Calculated properties

| compound | symmetry | case | theory | remark | quadrupolar coupling constant of ⁹¹Zr [MHz] | electric field gradient asymmetry parameter |
|---|---|---|---|---|---|---|
| monoclinic ZrO2 | P21/c | Cl on O's site, charge 0, spin 1/2, on the O site with 3 Zr at a mean 2.09 Å, about C1 symmetry, nucleus: Zr with 7 O at 2.03 to 2.32 Å, 4.02 Å from the atom with the most spin | hybrid DFT (HSE06) | not checked against measurements | -26.8 | 0.71 |